Formula  Symmetry  Case  Method  Result
VN  P63/mmc  -3% biaxial strain in the (0001) plane  PET-OMat-S (machine-learned potential)  energy relative to the unstrained cell 32.38 meV/atom; mean in-plane stress, positive in tension -21.29 GPa
HfZrSn2S8  C2/m  -0.5% uniaxial strain along [010]  DFT-PBE  mean electron effective mass 0.21 m_e